Task: estimate the r2SCAN+rVV10 result for Y single atom on free-standing 1L h-BN with a four-atom vacancy cluster (one N plus three neighbours) terminated by 6 H, one per rim atom (at the transition state for passing through).
Answer: shortest Y–B interatomic distance 2.67 Å and E_def of the sheet 1.94 eV